Calculated properties

fragmentation of a free ReF molecule into atomic rhenium and the F⁻ anion upon electron capture was studied in CCSD(T)//ωB97X-D3(BJ) (remark: not checked against measurements; includes a large, rough spin-orbit shift; a ground state's spin is unsure), where its 0 K thermochemical threshold energy equals 0.96 eV.
the gas-phase dissociative ionization e⁻ + RuMeF → RuMe + F⁺ + 2 e⁻ was studied in ωB97M-V//ωB97X-D3(BJ) (remark: not checked against measurements), where its 0 K thermochemical threshold energy equals 21.97 eV.
dissociative electron capture by gaseous IrF3 to give IrF2 + F⁻ was studied in B2GP-PLYP-D3(BJ)//ωB97X-D3(BJ) (remark: not checked against measurements), where its 0 K thermochemical threshold energy equals -0.31 eV.
Within B2GP-PLYP-D3(BJ)//ωB97X-D3(BJ), the gas-phase dissociative ionization e⁻ + GeH2F → GeHF + H⁺ + 2 e⁻ (remark: not checked against measurements) is found to have a 0 K thermochemical threshold energy of 15.38 eV.
Within ωB97M-V//ωB97X-D3(BJ), the gas-phase dissociative electron attachment e⁻ + AcOtBu → CH3C(O)OC(CH3)2 + CH3⁻ (parent molecule: tert-butyl acetate) (remark: not checked against measurements) is found to have a 0 K thermochemical threshold energy of 3.69 eV.
the gas-phase dissociative electron attachment e⁻ + TiCl3(OPh) → TiCl2(OPh) + Cl⁻ was studied in ωB97M-V//ωB97X-D3(BJ) (remark: not checked against measurements), where its 0 K thermochemical threshold energy equals 0.16 eV.
formation of the PH3⁺ fragment ion via e⁻ + Ru(PH3) → Ru + PH3⁺ + 2e⁻ in the gas phase was studied in ωB97M-V//ωB97X-D3(BJ) (remark: not checked against measurements; a species has a lower, rearranged form; an atom's spin-orbit lowering may be too small), where its 0 K thermochemical threshold energy equals 11.10 eV.
Within r2SCAN-D4//ωB97X-D3(BJ), the gas-phase ion-pair formation e⁻ + Cu(acac)(SMe2) → Cu(acac)⁻ + Me2S⁺ + e⁻ (acac: acetylacetonato) (remark: not checked against measurements) is found to have a 0 K thermochemical threshold energy of 9.43 eV.
Within PBE0-D3(BJ)//ωB97X-D3(BJ), dissociative electron capture by gaseous SeOCl to give SeO + Cl⁻ (remark: not checked against measurements) is found to have a 0 K thermochemical threshold energy of -1.15 eV.
the gas-phase DEA channel Pd(PF3) + e⁻ → Pd⁻ + PF3 was studied in PBE0-D3(BJ)//ωB97X-D3(BJ) (remark: not checked against measurements), where its 0 K thermochemical threshold energy equals 1.47 eV.
the gas-phase dissociative ionization e⁻ + BEt3 → BEt2 + C2H5⁺ + 2 e⁻ was studied in ωB97M-V//ωB97X-D3(BJ) (remark: not checked against measurements), where its 0 K thermochemical threshold energy equals 12.31 eV.
the gas-phase dissociative electron attachment e⁻ + SnMe → Sn⁻ + CH3 was studied in B2GP-PLYP-D3(BJ)//ωB97X-D3(BJ) (remark: not checked against measurements), where its 0 K thermochemical threshold energy equals 1.09 eV.
Within PBE0-D3(BJ)//ωB97X-D3(BJ), dissociative electron capture by gaseous TiOF2 to give TiOF + F⁻ (remark: not checked against measurements) is found to have a 0 K thermochemical threshold energy of 2.97 eV.
the gas-phase dissociative ionization e⁻ + PMe2(NHMe) → PMe2 + NHMe⁺ (rearranged) + 2 e⁻ was studied in ωB97M-V//ωB97X-D3(BJ) (remark: not checked against measurements), where its 0 K thermochemical threshold energy equals 9.19 eV.
H-atom loss on electron ionization of gaseous CH2=NH (products: HCNH⁺ + H + 2 e⁻) (parent molecule: methanimine) was studied in r2SCAN-D4//ωB97X-D3(BJ), where its 0 K thermochemical threshold energy equals 11.17 eV.
dissociative ionisation of gas-phase (COF)2 by electron impact, giving FCO⁺, neutral FCO and 2 outgoing electrons (parent molecule: oxalyl fluoride) was studied in ωB97M-V//ωB97X-D3(BJ), where its 0 K thermochemical threshold energy equals 13.01 eV.